DFT results

According to harmonic transition-state theory on rev-vdW-DF2, scission of surface-bound CHCCH into surface-bound CHC and CH on the N/Ti termination of TiN(100) (remark: this method missed its lab check on barriers) has a log10 k_fwd (s⁻¹) at 200 °C of -8.4, a log10 k_fwd (s⁻¹) at 300 °C of -4.6, a log10 k_fwd (s⁻¹) at 400 °C of -1.9 and a log10 of the reverse rate constant in s⁻¹ at 300 °C, per site at unit coverages of 5.4. At the optB88-vdW//rev-vdW-DF2 level, Al(N(CH3)3) adsorbed on Al/Ni-terminated NiAl(110) (remark: the same calculation in rev-vdW-DF2 missed its lab check) shows a ΔEf [Al(s), CH4(g), NH3(g), H2(g) reference] of 1.33 eV. According to ωB97M-V//ωB97X-D3(BJ), gaseous Se2 (name: diselenium) has a lowest-energy spin multiplicity of 3. According to r²SCAN+SOC, HfRh3 [Pm-3m] (remark: not checked against measurements) has a specific Sharvin conductance, (001) plane of 0.985 ×10¹⁵ S/m², a specific Sharvin conductance, (110) plane of 0.991 ×10¹⁵ S/m², a specific Sharvin conductance, (111) plane of 1.02 ×10¹⁵ S/m² and a ⟨G/A⟩ in the ballistic limit, averaged over all plane normals of 1.00 ×10¹⁵ S/m². According to r²SCAN+rVV10, the reaction O-H* + acetone → O-(acetone·H)* on methyl-functionalized amorphous SiO2 (model of SiOCH) with 2.8 Si-CH3/nm² and 1.4 OH/nm² (1.45 nm² cell) (remark: one patch of a glass that a learned potential made; the slab may have a lower form) has a Bader charge on the reacting H atom in the transition state of 0.66 e and a Bader charge on the reacting C atom in the transition state of 0.86 e. According to optB88-vdW//rev-vdW-DF2, the reaction Rh(acac)(CO)2* → Rh(acac)(CO)* + CO* on Rh(111) precovered with 23.5 B per nm² (1.57 nm² cell, acac: acetylacetonate) (remark: the same calculation in rev-vdW-DF2 missed its lab check on clean surfaces' barriers; the surface itself rearranges; the layer has a lower arrangement that the search missed; the search may have missed a lower arrangement of the layer; only an estimate, as no saddle converged) has a forward activation barrier from the adsorbed reactant of 0.87 eV. According to LAK on r²SCAN geometries, an In atom (neighbours O at 2.04, 2.06, 2.09 and 2.10 Å; nearest metal In at 3.29 Å; 2.84 Å from the defect) at interstitial H (charge +1; as a hydroxyl; nearest metals In at 2.7 Å, In at 2.8 Å, In at 3.1 Å, In at 3.2 Å and In at 3.2 Å) in glassy In2O3 (remark: such values missed their lab check, which had only other elements; a learned potential made the glass; includes a lasting rearrangement of the glass) has a C_Q (e²qQ/h) of ¹¹⁵In of -226 MHz and an EFG tensor asymmetry of 0.55. At the ωB97M-V/SMD//B3LYP-D4 level, the TS2 structure for aqueous-phase Si–O scission of Si(OH)2F-OSi(OH)3 (a molecular model of SiO2) by the OH⁻ anion (no further explicit waters, etchant at 1 mol/L, associative path; at this point: Si-O breaks) shows a Si-O Wiberg bond order (bond to the leaving group) of 0.17, a q_IAO(central Si) of 1.96 e and a partial charge on the leaving oxygen from intrinsic atomic orbital analysis of -1.12 e. According to transition-state theory on CCSD(T)//ωB97M-V, the gas-phase reaction BMe2(nPr) → BHMe2 + propene (remark: not checked against measurements) has a log10 k∞ (s⁻¹) at 200 °C of -2.8, a log10 k∞ (s⁻¹) at 300 °C of -0.1 and a log10 k∞ (s⁻¹) at 400 °C of 1.8. According to harmonic transition-state theory on rev-vdW-DF2, NH2NH* dissociation into NH2* and NH* on Mo(111) (remark: this method missed its lab check on barriers) has a log10 k_fwd (s⁻¹) at 200 °C of 10.4, a log10 k_fwd (s⁻¹) at 300 °C of 10.9, a log10 k_fwd (s⁻¹) at 400 °C of 11.3 and a log10 of the reverse rate constant in s⁻¹ at 300 °C, per site at unit coverages of -7.6. At the PBE0-D3(BJ)/SMD//B3LYP-D4 level, aqueous-phase scission of the molybdenum–oxygen bond in MoO2(OH)-OMoO2OH (a molecular model for MoO3) by the Cl⁻ ion (3 further explicit waters, etchant at 1 mol/L, a path on which the metal first binds the new group) (remark: this method missed its lab check; the vibrations don't confirm a saddle; includes the metal's uptake of water; the metal may hold too few waters; forms with a further bridge, which can be much lower, were left out) shows a Gibbs free energy of TS2 (Mo–O bond cleavage) relative to the separated reactants at 25 °C of 5.2 kJ/mol. According to r²SCAN-D4//ωB97X-D3(BJ), the gas-phase oxidative addition of CH3CH2I to RhCl(PF3) to form Rh(C2H5)ClI(PF3) (remark: the same calculation in ωB97M-V missed its lab check on activation energies; backside and radical paths weren't searched) has a Δ‡H at 298 K (singlet PES, referenced to separated reactants) of -82.4 kJ/mol. According to rev-vdW-DF2 with HSE06 band edges, Ni on Si's site in 3C-SiC [F-43m] (with the pure elements as reservoirs) (remark: not checked against measurements) has a ΔHf (EF = E_VBM + Eg/2) of 4.36 eV and a preferred defect charge q with the electron chemical potential at mid-gap of 0.00 e. According to GGA-PBEsol, B2LaRu3 [P6/mmm] (r2SCAN structure) has a specific Sharvin conductance, (0001) plane of 0.746 ×10¹⁵ S/m², a specific Sharvin conductance, (10-10) plane of 0.629 ×10¹⁵ S/m², a specific Sharvin conductance, (11-20) plane of 0.625 ×10¹⁵ S/m² and a specific Sharvin conductance, (10-11) plane of 0.757 ×10¹⁵ S/m². According to PW6B95-D3(BJ)//ωB97X-D3(BJ), the gas-phase silylation Rh(C2H4)2(acac) + Si2H6 → Rh(C2H4)2(SiH3) + SiH3OC(CH3)(CHC(CH3)(O)) (acac: acetylacetonate) (remark: not checked against measurements) has a molar reaction enthalpy ΔrH at T = 298 K of 22.9 kJ/mol. At the RPBE//rev-vdW-DF2 level, the reaction Si2* → 2 Si* on Si-terminated tetragonal MoSi2(112) (remark: not checked against measurements; the surface itself rearranges) shows a reaction energy with each species adsorbed separately of 0.01 eV. At the r²SCAN+rVV10 + transition-state theory with a kT/h prefactor level, a gallium dangling bond back-bonded to three nitrogen atoms near the interface of SiO2 on polar GaN faces (0.7 Å into the GaN from interface 1, the Ga face, (0001), of GaN against SiO2, total charge 0, reaction: Ga• + H2O → Ga-OH + H) (remark: one path at one site in one model; the released atom ends up bonded, not free; more than one step, with one saddle converged; not checked against measurements) shows a log10 of the forward rate constant (s⁻¹) from the ZPE-corrected barrier at 125 °C of -6.1 and a log10 of the forward rate constant (s⁻¹) from the ZPE-corrected barrier at 400 °C of 1.9. At the r²SCAN+rVV10 with HSE06 band edges level, a Li-on-W substitution in 2H-Se2W (remark: a lower state may be missing) shows a zero-phonon line energy E_ZPL for capture of a hole by the defect with charge -2 of 0.97 eV, a relaxation energy for hole capture in charge state -2 of 0.07 eV and a FWHM at 300 K of the luminescence from hole capture by a centre of charge -2 of 0.14 eV. According to RPBE ΔSCF on r²SCAN+rVV10 geometries, a Cl atom (in Cl3OW; bonded to W, and to Ir of the surface; Cl-W 2.48 Å, Cl-surface Ir 2.43 Å) of reacted WOCl4 (split into Cl3OW (on Ir) and Cl (on Ir)) on bare (111)-oriented iridium surface (coverage 0.98 per nm²) (remark: not checked against measurements; other products may be lower) has a Cl 2p3/2 BE shift (after adding the work function of the surface without adsorbates, reference: Cl attached to W in WOCl4 vapor) of -2.04 eV. According to scalar-relativistic ωB97M-V, the Al–K pair (neutral atoms, isolated) (lowest electronic state found, head-on collision, by centre-of-mass energy) (remark: not checked against measurements) has a distance of closest approach r0 at E = 1000 eV of 0.4237 Å and a distance of closest approach r0 at E = 3000 eV of 0.2594 Å. According to harmonic transition-state theory on rev-vdW-DF2, Al(CH3)3Cl* dissociation into Al(CH3)2Cl* and CH3* on Ru(0001) (remark: this method missed its lab check on barriers; the path may not begin at the reactant's pose; only an estimate, as no saddle converged; further bonds break past the saddle) has a log10 of the reverse rate constant in s⁻¹ at 300 °C, per site at unit coverages of 1.9. According to ωB97X-D3(BJ), gaseous MgEt2 (name: diethylmagnesium) has a net Hirshfeld charge on the Mg atom of 0.65 e and a stockholder (Hirshfeld) charge on each ethyl ligand of -0.32 e. At the HSE06 on r²SCAN geometries level, an O atom (neighbours Zn at 1.91 Å (which has 4 O), Zn at 1.91 Å (4 O), In at 2.07 Å (6 O); H at 2.29 Å; 2.29 Å from the defect) at interstitial H (charge 0; as H on metal; nearest metals Zn at 1.8 Å, In at 2.0 Å, Zn at 2.8 Å, Zn at 2.9 Å and Zn at 3.0 Å) in a-InZnO (In:Zn = 1:5) (remark: a learned potential made the glass; the structure isn't a minimum in HSE06; this form is never the stable one in HSE06) shows an A_iso(¹⁷O) of -36.5 MHz, a smallest-magnitude ¹⁷O A-tensor principal component of -12.6 MHz, an intermediate-magnitude principal value of the ¹⁷O hyperfine tensor of -13.0 MHz and a principal ¹⁷O hyperfine coupling constant of largest magnitude of -83.9 MHz. At the scalar-relativistic ωB97M-V level, the Ge–Lu pair (neutral atoms, isolated) (lowest electronic state found, head-on collision, by centre-of-mass energy) (remark: not checked against measurements) shows a distance of closest approach r0 at E = 1 eV of 2.003 Å, a distance of closest approach r0 at E = 3 eV of 1.869 Å, a distance of closest approach r0 at E = 10 eV of 1.641 Å, a distance of closest approach r0 at E = 30 eV of 1.396 Å, a distance of closest approach r0 at E = 100 eV of 1.123 Å and a distance of closest approach r0 at E = 300 eV of 0.884 Å. According to r²SCAN, O on N's site next to a vacancy of N in rock-salt ZrN [Fm-3m] (in the lowest form on its migration path) (remark: a rival form or path lies close; not checked against measurements) has a V_rel of 0.4 Å³. At the HSE06 level, In on Nb's site in ferroelectric LiNbO3 [R3c] (remark: the carriers may be the host's own; a charge may not be stable; the host's gap is unsure) shows a (4+/3+) thermodynamic transition level above the valence band edge of 0.81 eV and a (4+/3+) thermodynamic transition level below the conduction band edge of 4.42 eV. At the LAK + Boltzmann transport with a constant mean free path level, ordered Mg0.75Cd0.25 [P6_3/mmc] (r2SCAN structure) (remark: the same calculation in r2SCAN missed its lab check) shows an ordinary low-field Hall coefficient RH for B ∥ a at 295 K (negative for electrons) of 1.38 ×10⁻¹⁰ m³/C, a low-field ordinary Hall coeff. (295 K, B ∥ c, n-type negative) of 2.12 ×10⁻¹⁰ m³/C and an ordinary ⟨RH⟩ (295 K, B → 0, orientation average) of 1.63 ×10⁻¹⁰ m³/C. At the HSE06 level, N on O's site in Si2N2O [Cmc21] (charge 0, spin 1/2, about Cs symmetry, nucleus: Si with 4 N at 1.70 to 1.72 Å, 1.7 Å from the atom with the most spin, mean of 2 alike) shows a Voronoi spin population of the atom of 0.002 electrons, a site-projected net spin of s character (PAW sphere) of -0.004 electrons, a net p-electron spin within the atom's projector augmented-wave sphere of -0.009 electrons and a d-projected spin magnetization within the atom's PAW sphere of 0.007 electrons. According to optB86b-vdW on r²SCAN geometries, Cu_i migration in CZr [Fm-3m] (remark: not checked against measurements) has a migration barrier in all three dimensions of 1.27 eV and a dissolution energy of Cu at the rate-limiting saddle point (reference: bulk copper) of 6.26 eV. At the r²SCAN+rVV10 level, wurtzite GaN with Zn on 8.33% of the cation sites and Hf on 8.33% of the cation sites (stress-free, one quasi-random Ga40Zn4Hf4N48 cell) shows an effective number of nearest neighbors of N of 4.0 and a mean bond length around N of 1.961 Å. At the r²SCAN level, the V_N–H complex in NNb [P-6m2] (H next to 6 Nb and 2 N) shows a closest H-Nb contact of 2.27 Å, a closest H-N contact of 2.91 Å and a distance from H to the nearest ideal N lattice site (vacant) of 0.00 Å. According to r²SCAN-D4//ωB97X-D3(BJ), the electron-impact fragmentation of NiCl(OH) gas into the positive ion NiCl⁺ and the negative ion OH⁻ (remark: not checked against measurements) has a thermodynamic threshold energy at 0 K of 11.30 eV.